First-principles data

Compound & Space group & Case & Method & Result \\
\hline
NiPt3Si8 (nickel platinum silicide) & Pm-3m, No. 221 & - & GGA-PBEsol & density of states N(E) averaged over approximately EF ± 0.4 eV 0.338 states/eV per atom \\
ordered Ba0.8Ca0.2Te & I4/mmm, No. 139 & on the lattice of Sr4CaTe5 & PET-OMat-S (machine-learned potential) & lowest Γ-point phonon frequency excluding acoustic modes (imaginary reported as negative) 23.34 cm-1 \\